First-principles data

HSE gives Hf2Ni3Cu4 in C2/m a N(E) within ~0.4 eV of EF of 0.330 states/eV per atom.

LDA predicts that CaNbRh2 in P4/mmm has a N(E) within ~0.2 eV of EF of 0.853 states/eV per atom and a mean Fermi speed of 2.601 10⁵ m/s.